{"formula": "bare Ru(0001)", "case": "reaction [C4H9S]* + HfI4 → I* + [C4H9S]HfI3 at a full inhibitor layer of butanethiol (bound by BuSH → C4H9S* + ½ H2; 5.7 per nm²), less one molecule per cell,, 1.57 nm² cell", "xc": "rev-vdW-DF2//r²SCAN+rVV10", "remark": "not checked against measurements; the separated products may be too high", "reaction energy (from the separated reactants to the separated products) [eV]": 0.19}